Calculations on the decomposition step of surface-bound cyclic C(CH)CHCHCHCHCH to cyclic C(C)CHCHCHCHCH plus adsorbed H on Mo(110) with harmonic transition-state theory on r2SCAN+rVV10//rev-vdW-DF2 (remark: the same calculation in rev-vdW-DF2 missed its lab check on barriers) yield a 200 °C forward rate constant, log10(k/s⁻¹) of 7.8, a 300 °C forward rate constant, log10(k/s⁻¹) of 8.8, a 400 °C forward rate constant, log10(k/s⁻¹) of 9.5 and a common logarithm of the rate constant of the back reaction in s⁻¹ per site, at 300 °C and unit coverages of 5.3. Calculations on bis(acetylacetonato)dicarbonylruthenium adsorbed on clean (0001) surface of ruthenium (surface cell area 1.57 nm², p = 10 Pa) with transition-state theory on rev-vdW-DF2//r2SCAN+rVV10 (remark: this method missed its lab check on desorption; the adsorbed molecule has a nearly broken bond) yield a log10 of the equilibrium site occupancy (fraction of sites) by the intact molecule at 250 °C, neglecting reactions of 0.0. With LAK on r2SCAN geometries, we obtain for an O atom (neighbours Ga at 1.86 Å (which has 3 O), In at 2.12 Å (5 O), In at 2.19 Å (5 O); 3.13 Å from the defect) at an O vacancy (charge 0; the missing O was bonded to 1 In, 1 Ga and 2 Zn; nearest metals Ga at 1.5 Å, In at 1.9 Å, Zn at 2.4 Å, Zn at 2.5 Å and Zn at 3.6 Å) in low-density a-InGaZnO₄ model with ρ = 5.24 g·cm⁻³ (remark: such values missed their lab check; a learned potential made the glass) a ¹⁷O quadrupolar coupling constant C_Q of 5.08 MHz and an EFG asymmetry parameter η of 0.37. With optB88-vdW//r2SCAN+rVV10, we obtain for HfCl4 adsorbed on a full inhibitor layer of bis(dimethylamino)dimethylsilane (bound by SiMe2(NMe2)2 + H* → SiC4H12N* + C2H7N; 2.3 per nm²), less one molecule per cell, on hydroxylated monoclinic ZrO2(-111), with 4.5 bridging OH per nm² (1.33 nm² cell) (remark: not checked against measurements; includes a rearrangement of the surface) an energy of molecular adsorption, with negative values meaning bound of -3.03 eV. With ωB97X-D3(BJ), we obtain for the vapor-phase conversion of Ir(CH₂CHCH₂)(CO)₃ into IrH(CH₂CHCH₂)Cl(CO)₃ via HCl oxidative addition (remark: the path may end in a higher isomer of the product) a ΔS_rxn at 298 K and 1 bar of -128.4 J/(mol K) and a ΔZPVE from reactants to products of 8.9 kJ/mol. Calculations on a single O atom inserted into amorphous Ru₇₀Ta₃₀ (in one cell, at the highest saddle of the easiest endless path, with nearby atoms Ta 2.00, Ru 2.03, Ru 2.07, Ta 2.55 Å away) with DFT (r2SCAN) (remark: a learned potential made the glass) yield an imaginary vibrational frequency of O in the fixed host (lowest of three modes) of 265 cm⁻¹, an O local vibrational mode (LVM) frequency (middle of three, fixed host) of 469 cm-1 and a highest of the three O vibrational frequencies with host atoms fixed of 561 cm-1. Calculations on the gas-phase dissociation GaMe2(NEt2) → GaMe2 + NEt2 with PBE0-D3(BJ)//ωB97X-D3(BJ) (remark: not checked against measurements) yield a ΔE_diss(0 K) of 3.22 eV. Calculations on the reaction Zr(CO)* + CO(g) → Zr(CO)2* at a top Zr atom (originally bonded to 6 F) on β-ZrF₄(100) surface (surface unit cell of 1.54 nm²) with rev-vdW-DF2//r2SCAN+rVV10 (remark: not checked against measurements) yield a ΔE_uptake of the ligand of -0.24 eV. With r2SCAN+rVV10, we obtain for the band of the antisymmetric Mo-O stretch of O bonded to two Al and Mo (mixed with the bend of OH bonded to two Al; skeletal bend at Al bonded to six O; one mode per cell) at the reacting site after the step O-H* + O-MoF5* → (O)2MoF4* + HF (earlier: MoF6 binds at O-H and loses F as HF) on hydroxylated α-Al₂O₃(0001) surface with 15.3 bridging OH groups per nm² (1.4 nm² supercell) (remark: the product may have lower forms; less sure, as it couples to atoms that were held) a share of the assigned vibration in the band of 32 %. With transition-state theory on ωB97M-V//r2SCAN+rVV10, we obtain for the reaction Mo(CO)6 → Mo(CO)5* + CO on Cl-terminated α-cristobalite SiO₂(101) (4.9 Cl/nm²) (surface cell area 1.63 nm², p = 10 Pa) (remark: r2SCAN+rVV10 missed its lab check on sticking probabilities) a log10 of net reaction events per site per second at 150 °C, disregarding competing reactions of -10.1, a log10 of net reaction events per site per second at 250 °C, disregarding competing reactions of -8.0, a log10 of net reaction events per site per second at 350 °C, disregarding competing reactions of -6.5 and a log10 of net reaction events per site per second at 450 °C, disregarding competing reactions of -5.4. Calculations on polar orthorhombic (Pca21) Hf0.5Zr0.5O2 with N on 1.56% of the anion sites and F on 1.56% of the anion sites (relaxed lattice parameters and positions (zero stress), one Hf₁₆Zr₁₆O₆₂NF SQS, no configurational averaging) with DFT (r2SCAN) yield a direction-averaged clamped-strain static permittivity of 23.4, a κ along the long axis a (static, fixed strain) of 20.4, a static dielectric constant along b at fixed strain of 25.0 and a static dielectric constant parallel to the polarization axis c at constant strain of 24.6. Calculations on the reaction Al(N(CH3)2)2* + RhF6* → Al(N(CH3)2)2F* + RhF5* on Al/Rh-terminated RhAl(110) with RPBE//rev-vdW-DF2 (remark: the path may rise further; a lower minimum lies just before the saddle; only an estimate, as no saddle converged; further bonds break past the saddle; the top lies below the separated reactants or products) yield an activation energy Ea (reference: reactants adsorbed separately) of -0.44 eV. With r2SCAN with a full core hole, we obtain for an O atom (neighbours Ga at 1.81 Å (which has 4 O), Ga at 1.81 Å (4 O); 2.89 Å from the defect) at an O vacancy (charge 0; the missing O was bonded to 3 Ga; nearest metals Ga at 1.4 Å, Ga at 1.5 Å, Ga at 2.3 Å, Ga at 3.2 Å and Ga at 3.6 Å) in a-Ga₂O₃ (remark: such values missed their lab check; a learned potential made the glass) an O K-edge XAS onset shift vs. the same atom in the defect-free structure of -1.04 eV and an O K-edge absorption centroid shift relative to the same atom without the defect of -0.51 eV. Calculations on gaseous ZrH2F2 (name: difluorodihydridozirconium) with B2GP-PLYP-D3(BJ)//ωB97X-D3(BJ) (remark: not checked against measurements) yield a vertical ionization energy of 11.27 eV, an adiabatic ionisation energy to the rearranged cation of 8.60 eV, a vertical electron affinity of 0.38 eV, an adiabatic EA of 0.73 eV and an anion VDE of 1.08 eV. With r2SCAN+rVV10 on rescaled rev-vdW-DF2 geometries, we obtain for out-diffusion of nitrogen at the (111) face of platinum (N_sub → N_ads at 2.1 atoms nm⁻², minimum-energy sites, subsurface site taken within the first 2.15 Å) an overall electronic energy barrier (w/o ZPVE) of 0.23 eV. With HSE06-D3(BJ)//r2SCAN+rVV10, we obtain for the etch step (*Si)2SiF2 + HF(g) + H2O(g) → (*Si)SiF3 + *SiH + H2O(g) (HF breaking the Si-Si back bond, with H2O as the proton's relay; once the site has reacted with 1 HF) on Si₀.₅Ge₀.₅(100)-2×1 with one H saturating the dangling bond of each dimer atom (Si site with initial bond lengths Si–F 1.60 and 1.61 Å, Si–Si 2.34 and 2.35 Å, cleavage of the 2.35 Å bond, 1.22 nm² surface cell) (remark: its k-points omit Γ, so the gap may be too wide; one random arrangement of the alloy) an E_LUMO of the reacted slab (E_vac = 0, any gas product removed) of -3.37 eV. With r2SCAN-D4//ωB97X-D3(BJ), we obtain for the gas-phase ion-pair formation e⁻ + BHCl → BH⁺ + Cl⁻ + e⁻ (remark: not checked against measurements) a thermochemical threshold Eth(0 K) of 10.76 eV. With TASK on r2SCAN geometries, we obtain for B-doped 3C-SiC (F-43m) with 3.12% of the Si sites substituted (1.5×10²¹ cm⁻³) (periodically doped with neutral impurities, r2SCAN cell parameters from before doping, excluding SOC) (remark: not checked against measurements) a ratio of doped to pristine band group velocity at the Fermi level, with supercell folding corrected for of 1, a Bloch character of the unfolded band at the Fermi energy of 95 %, a boron admixture in the band at the Fermi energy of 1.6 % and a contribution of the replaced host atom to the band at the Fermi surface before doping of 0.8 %. With ωB97M-V//r2SCAN+rVV10, we obtain for the reaction OH* + CF3C2H4SH → C3H4F3S* + H2O on amorphous HfO₂ surface bearing 6.7 OH groups per nm² (1.19 nm² surface unit cell) (remark: not checked against measurements; one patch of a glass that a learned potential made) a reaction energy before product desorption, relative to the separated reactants of -0.95 eV, a ΔE_rxn (separated reactants → separated products) of 0.58 eV and a gaseous product desorption energy of 1.53 eV. Calculations on clean p(2×2) Ge(100) with tilted (buckled) surface dimers and adsorbed InCl₃ (molecular adsorption, coverage 0.78 nm⁻²) with ωB97M-V//r2SCAN+rVV10 (remark: the same calculation in r2SCAN+rVV10 missed its lab check; partly dissociated, with a bond stretched by over 18%; counts from the monomer, though the vapour can be largely dimers; at best metastable, as a reacted form is lower in r2SCAN+rVV10) yield an adsorption energy (negative if bound) of -2.83 eV. Calculations on gaseous CuH(dmap) (name: (1-dimethylamino-2-propoxo)hydridocopper) with ωB97X-D3(BJ) yield a zero-point energy of 4.920 eV. With HSE06 on r2SCAN+rVV10 geometries, we obtain for rock salt AlN with Lu on 25% of the cation sites (stress-free, one quasi-random Al36Lu12N48 cell) (remark: the same calculation in r2SCAN+rVV10 missed its lab check) a relative energy with respect to the wurtzite phase of 308.6 meV per formula unit. Calculations on a surface Ni atom (bonded to 4 Si, and to O of the adsorbate; 0.1 Å above the adsorbate-free surface's top heavy atom) beside intact adsorbed RuO4 on bare Pnma-NiSi(010) (shortest cell edge along b) (surface concentration Γ = 0.89 nm⁻²) with RPBE ΔSCF on r2SCAN+rVV10 geometries (remark: its lab check passed, but had no case like this; the thin slab distorts; the surface is metastable, as it has a lower form; partly dissociated, with a bond stretched by over 18%; at best metastable, as a reacted form is lower) yield a Ni 2p3/2 binding energy shift relative to the substrate peak of -0.40 eV. With r2SCAN+rVV10, we obtain for the reaction BH2* + H* → BH* + H2(g) (elimination from an adsorbed fragment; the group's H leaves with the other site's H, and its B atom bonds to that site) at two bonded surface atoms (Si-BH2 and Si-H) on Si(110) slab with the remaining surface sites capped by H atoms (1.25 nm² surface cell) a reaction-induced change in the cell's outward surface dipole, with any gaseous byproduct removed, relative to the surface before the step of -0.03 e Å.